Calculated properties

- AgZnF3 [Pm-3m]: LDA formation energy -1.95 eV per atom
- ScHfGa6 [P4/mmm]: vdW-DF2 formation energy -0.20 eV per atom
- ScTi$_2$InC [P4/mmm]: optB88-vdW formation energy -0.63 eV per atom
- ScIn$_3$Te$_6$ [R3]: PBEsol formation energy -0.43 eV per atom
- AlH$_3$ [Immm]: N12 (remark: doubtful: it includes the strain energy of another functional's geometry) formation energy 0.16 eV per atom; vs expt.: AlH3 (hexagonal, R-3c): formation enthalpy = -11.4 kJ/mol (298 K)
- MoGaOCl$_4$ [C2]: r²SCAN+rVV10 (remark: doubtful: it includes the strain energy of another functional's geometry) formation energy -1.28 eV per atom
- Ba$_2$Ca$_2$GaSn [P-1]: BEEF-vdW formation energy -0.37 eV per atom
- LuRhAu$_2$ [P4/mmm]: LDA formation energy -0.75 eV per atom
- Pd4Te7Se [P3m1]: PET-OMAD-S (machine-learned potential) formation energy -0.33 eV per atom
- ordered Hf$_{0.5}$Ti$_{0.5}$Zn [P4mm]: LDA formation energy -0.16 eV per atom
- As$_2$OSe$_2$ [C2/m]: HSE06+D3(BJ) formation energy -0.38 eV per atom
- KAu$_3$S$_2$ [P-3m1]: MS1 formation energy -0.45 eV per atom
- NaSrZnBi [F-43m]: r2SCAN formation energy -0.48 eV per atom
- MgTaVO$_2$F$_8$ [Cm]: SCAN (remark: doubtful: it includes the strain energy of another functional's geometry) formation energy -3.25 eV per atom
- KRbLaBiSe$_4$ [P2/m]: PBEsol formation energy -1.28 eV per atom
- Cd$_4$HgSe$_2$Te$_3$ [R3m]: vdW-DF formation energy -0.44 eV per atom
- Co$_2$RhNi$_3$Zn$_6$ [Immm]: LDA (remark: doubtful: it includes the strain energy of another functional's geometry) formation energy -0.23 eV per atom
- Rb$_2$YScSeS$_3$ [Pm]: r2SCAN formation energy -2.06 eV per atom
- Zr$_2$PdN [P6$_3$/mmc]: MS2 formation energy -1.13 eV per atom
- Zn2As2O7 [C2/c]: HSE06 formation energy -1.41 eV per atom
- SOCl$_2$ [P2$_1$/m]: SevenNet-l3i5+D3(BJ) (machine-learned potential) formation energy -0.71 eV per atom
- ordered K$_{0.75}$Rb$_{0.25}$F$_2$ [Immm]: PBEsol formation energy -1.71 eV per atom
- Ca$_4$Po$_3$S [Pm-3m]: PBEsol+SOC formation energy -1.38 eV per atom
- SrPt$_2$Hg$_3$ [P6/mmm]: HSE06 formation energy -0.44 eV per atom